DFT results

crystal & case & functional & remark & Fe 2p3/2 BE shift from Fe with 5 bonded C neighbors in Fe(CO)$_{5}$ vapor [eV] \\
\hline
α-cristobalite SiO2(101) with 4.9 single silanols per nm² & Fe atom (in C8H17FeN2; bonded to 2 N, and to 2 O of the surface) of the adsorbed product of the step O-H* + Fe(iPr-amd)2 → O-Fe(iPr-amd)* + HiPr-amd (iPr-amd = N,N'-diisopropylacetamidinato), coverage 0.61 per nm² & PBEsol ΔSCF on r²SCAN+rVV10 geometries & not checked against measurements; the product may have lower forms; less sure, as electrons probably drifted into a level that the hole pulls down; about the mean of a spin-split line; functionals disagree widely; less sure for a transition metal in a compound & -2.04 \\